Simulation summary

ωB97M-V/SMD//B3LYP-D4 with no outer waters gives the aqueous species Cd(OH)3(H2O)⁻ (distorted tetrahedral, singlet) a smallest WBI between Cd and coordinated OH⁻ of 0.22, a highest Wiberg bond index (WBI) between Cd and a hydroxide ligand of 0.23 and a Wiberg bond order between Cd and coordinated water of 0.06.